First-principles data

low-density non-crystalline InGaZnO₄ (mass density 5.24 g/cm³), O atom (bonded to 4 Zn at 1.88 to 2.06 Å), quenched structure 5, no defects by DFT (r2SCAN) (remark: such values missed their lab check; a learned potential made the glass) => ¹⁷O quadrupolar coupling constant C_Q 1.18 MHz, electric field gradient asymmetry parameter 0.33
amorphous In-Ga-Zn-O (In:Ga:Zn = 4:1:1), O atom (bonded to 3 In and 1 Zn at 1.95 to 2.24 Å), quenched structure 3, no defects by r²SCAN with semicore states (remark: such values missed their lab check; a learned potential made the glass) => ¹⁷O quadrupolar coupling constant C_Q 1.74 MHz
amorphous In2O3, O atom (bonded to 4 In; 3.04 Å from the defect) at an O vacancy holding one H (charge +1; as H on metal; the missing O was bonded to 3 In; nearest metals In at 2.3 Å, In at 2.7 Å, In at 2.8 Å, In at 2.8 Å and In at 3.6 Å) by LAK on r²SCAN geometries (remark: such values missed their lab check; a learned potential made the glass) => ¹⁷O quadrupolar coupling constant C_Q -1.25 MHz
amorphous In-Zn-O with In:Zn = 5:1, O atom (bonded to 3 In; 2.79 Å from the defect) at an O vacancy holding two H (charge +2; as one H on metal and a hydroxyl; the missing O was bonded to 3 In; nearest metals In at 2.1 Å, In at 2.1 Å, In at 2.3 Å, In at 3.4 Å and In at 3.6 Å) by DFT (r2SCAN) (remark: such values missed their lab check; a learned potential made the glass; includes a lasting rearrangement of the glass) => ¹⁷O quadrupolar coupling constant C_Q 5.51 MHz, electric field gradient asymmetry parameter 0.17